At the r²SCAN+rVV10 with HSE06 band edges level, a tellurium self-interstitial in Te₂O₃F₂ (P-1) (in the growth limit that most favours this defect) (remark: further charges may be stable) shows a formation energy with Fermi level at valence band top (charge +6) of -6.38 eV, a formation energy with Fermi level at valence band top (charge +5) of -4.75 eV, a formation energy with Fermi level at valence band top (charge +4) of -4.46 eV, a formation energy with Fermi level at valence band top (charge +2) of -1.20 eV, a formation energy with Fermi level at valence band top (charge +1) of 1.52 eV and a formation energy with Fermi level at valence band top (charge 0) of 3.45 eV. According to r²SCAN+U, 2H-MnBaO₃(10-10) (P6₃/mmc) (outermost layer Ba, subsurface O) has a surface energy of 0.65 J/m². At the r²SCAN+rVV10 with HSE06 band edges level, hydrogen in an interstitial position in B3 MgSe shows a transition level above valence band (+1/-1) of 1.99 eV and a transition level below conduction band (+1/-1) of 1.68 eV. At the HSE level, FeCuAg₂F₇(1 1 -1) (C2/c) (outermost layer 2 F, subsurface F, from the bulk band edges) shows an electron affinity of 4.58 eV.